First-principles data

MFM capacitor at V = 0 (film: Pca21 Hf0.5Zr0.5O2 (111), both electrodes: Ru (0001)), 6 cation planes thick, ordered alloy, hcp Ru strained to fit the film, abrupt single-domain model, polarization counted from cubic fluorite, polarized from bottom to top, with one added H atom just under cation plane 3 from the bottom (by its place in the cubic fluorite), one per 45 Å², neutral cell, planes counted from the interface that the polarization points away from / r2SCAN+rVV10 (remark: not checked against measurements) / out-of-plane polar cation-anion offset in cation plane 1: 0.09 Å / out-of-plane polar cation-anion offset in cation plane 2: 0.12 Å / out-of-plane polar cation-anion offset in cation plane 3: 0.23 Å / out-of-plane polar cation-anion offset in cation plane 4: 0.22 Å / out-of-plane polar cation-anion offset in cation plane 5: 0.22 Å / out-of-plane polar cation-anion offset in cation plane 6: 0.28 Å
Pt(111)/w-Al0.67Sc0.33N(0001)/Pt(111) capacitor in short circuit, 8 cation planes thick, ordered alloy with zigzag chains of the rarer cation, fcc Pt strained to fit the film, abrupt single-domain model, with Si in place of all the outermost cations at its top interface, polarized away from the top interface, planes counted from the interface that the polarization points away from / r2SCAN+rVV10 (remark: not checked against measurements) / out-of-plane polar cation-anion offset in cation plane 1: 0.10 Å / out-of-plane polar cation-anion offset in cation plane 2: 0.47 Å / out-of-plane polar cation-anion offset in cation plane 3: 0.51 Å / out-of-plane polar cation-anion offset in cation plane 4: 0.52 Å / out-of-plane polar cation-anion offset in cation plane 5: 0.51 Å / out-of-plane polar cation-anion offset in cation plane 6: 0.51 Å